AcMnTeO$_6$ (P$\bar{3}$1c, no. 163) / LAK / theoretical band gap: 0.00 eV
C$_{10}$H$_7$Sb$_3$ (P$\bar{1}$, no. 2) / HSE06+D3 / theoretical band gap: 1.48 eV
Sc5AsS4 (Immm) / r2SCAN+SOC / theoretical band gap: 0.00 eV
ThCr2Si2-type BaCu$_2$S$_2$, [001]–[100] shear strain: +5.4% / GGA-PBEsol / theoretical band gap: 0.38 eV; vs experimental value: unstrained BaCu2S2 (α, Pnma): band gap 2.3 eV
SnMo$_3$S$_2$Se$_6$ (P$\bar{6}$m2, no. 187) / r2SCAN+D3(BJ) / theoretical band gap: 0.00 eV
stannite Cu2ZnSiS4 (I-42m) / GGA-PBEsol / theoretical band gap: 1.26 eV; vs experimental value: Cu2ZnSiS4 (wurtz-stannite, Pmn21): band gap 3.1 eV (indirect, E parallel to c, extrapolated to 0 K)
CuCo$_5$ (Cmmm, no. 65), (100) biaxial strain, ε = +0.75% / HSE06 / theoretical band gap: 0.00 eV
S (C2/c), +1.5% biaxial strain in the (100) plane, other dimensions held / r2SCAN+D3(BJ) / theoretical band gap: 2.25 eV; vs experimental value: unstrained S (orthorhombic, Fddd): band gap 2.6 eV
W2CoIr (Pmma), -2.25% biaxial strain in the (010) plane / GGA-PBEsol / theoretical band gap: 0.00 eV
HfTi$_2$SnS$_8$ (P3m1, no. 156) / r2SCAN+rVV10 / theoretical band gap: 0.66 eV
wolframite InTaO$_4$ (P2/c, no. 13) / GGA-PBEsol / theoretical band gap: 3.60 eV
LaMoSbO6 (P312) / GGA-PBEsol / theoretical band gap: 0.99 eV
CdZn4O5 (I4/mmm), +2% biaxial strain in the (001) plane, other dimensions held / GGA-PBEsol / theoretical band gap: 0.00 eV
Cd$_2$Zn$_3$Se$_3$Te$_2$ (R3m, no. 160), using the Hg$_2$Zn$_3$Se$_3$Te$_2$ cell parameters / GW (G0W0 from r2SCAN) / theoretical band gap: 0.98 eV
La$_4$RhCu$_3$ (Pmm2, no. 25) / HSE06 / theoretical band gap: 0.00 eV
In$_{12}$C$_2$P$_3$N (P1, no. 1), (001) biaxial strain, ε = +2.4% / HSE03 / theoretical band gap: 0.00 eV